Calculated properties

## Al2 Au6 Mn1 [P-62m]
r²SCAN results
magnetic moment: 0.00 μB/atom

## Y2Pd5Si2 [P4/mmm]
r²SCAN results
shear modulus: 58 GPa
Young's modulus: 153 GPa

## A15 Nb3Ge [Pm-3n], neutral Nb vacancy
r²SCAN with the RPA's correction results
energy of a vacancy of Nb with the RPA's correction: 1.92 eV

## O5 Ti1 W1(100) [C2/m]
HSE06, as a correction to r²SCAN+rVV10 results
ionisation energy by HSE06: 9.95 eV
electron affinity by HSE06 at the most stable face: 6.89 eV

## Ni5 Ta1 [F-43m]
r²SCAN results
mean energy of a set of vacancies: 1.68 eV

## silicon(IV) sulfide(110) [I-42d]
r²SCAN results
ionization potential: 6.57 eV

## Mg6AsPN2 [Pmn21]
HSE results
computed least direct gap: 2.32 eV
computed band gap with spin-orbit coupling: 2.29 eV

## Cu1 Ho3 Se7 Si1 [P6<sub>3</sub>]
r²SCAN results
formation energy: -1.52 eV/atom

## Li2 Ni1 O2 [R-3m]
r²SCAN+U+rVV10 results
density: 4.20 g/cm³
energy above competing phases: 27 meV/atom

## Ca1 Sb2 Th1 [R-3m]
r²SCAN results
volume: 33.1 Å³/atom

## Ti7WRu6 [R-3], (14-50) surface
r²SCAN results
surface energy: 2.83 J/m2

## Cr1 O5 Sr3 [P4/ncc]
r²SCAN+U results
bulk modulus: 56 GPa